Simulation summary

## otherwise H-passivated (110) surface of Si, band of the bend of SiH bonded to three Si (the higher in wavenumber of 2 such; one mode per cell) at the reacting site after the step Si2H5* → SiH* + SiH4(g) (at two bonded surface atoms (Si-Si2H5 and Si-H)), slab model with a cell area of 1.3 nm²
rev-vdW-DF2 results
remark: not checked against measurements; the product may have lower forms
out-of-plane IR intensity per cell: 0.1 km/mol

## NH2-terminated α-cristobalite SiO2(101) (4.9 NH2/nm²), band of the antisymmetric C-H stretch of CH3 bonded to N (the lower in wavenumber of 2 such; 3 modes per cell) at the reacting site after the step N-H* + Hf(NEtMe)4 → N-Hf(NEtMe)3* + HNEtMe, slab model with a cell area of 1.6 nm²
rev-vdW-DF2 results
remark: not checked against measurements; one of several forms of this termination; the product may have lower forms
out-of-plane IR intensity per cell: 20 km/mol